{"compound": "TaNb3Mn8Sn4", "space_group": "Pm-3m", "method": "r2SCAN meta-GGA", "calculated density [g cm⁻³]": 8.65, "energy relative to the most stable decomposition products [meV per atom]": 16, "cohesive energy Ec [eV/atom]": 4.23, "N(EF) [per eV per atom]": 0.39}
{"compound": "MnCoAl", "space_group": "P42/mnm", "method": "r2SCAN meta-GGA", "mean altermagnetic spin-splitting energy ⟨ΔE⟩ [eV]": 0.023, "maximum altermagnetic spin splitting [eV]": 0.29, "maximum spin polarization of the current over all directions [%]": 41}
{"compound": "Li2HgO2", "space_group": "R-3m", "method": "r2SCAN meta-GGA", "formation enthalpy [eV/atom]": -1.43}
{"compound": "Cs4NaPbNS3", "space_group": "P-1", "method": "r2SCAN meta-GGA", "calculated density [g cm⁻³]": 4.05, "energy relative to the most stable decomposition products [meV per atom]": 58, "cohesive energy Ec [eV/atom]": 3.01}